Simulation summary

| compound | case | functional | remark | result |
|---|---|---|---|---|
| I atom elimination from RuI4 upon gas-phase electron capture to leave the RuI3⁻ anion | - | r²SCAN-D4//ωB97X-D3(BJ) | not checked against measurements | thermochemical threshold Eth(0 K) -1.59 eV |
| an O vacancy near the interface of Al2O3 on Al0.25Ga0.75N(0001) | 2.7 Å into the amorphous Al2O3 from interface 1, the Ga face, (0001), of Al0.25Ga0.75N against Al2O3, at a site bonded to 4 Al, Fermi level at the VBM of Al0.25Ga0.75N, against O2 molecules | HISS | one site in one model; not checked against measurements | formation energy (q = +1) 3.01 eV |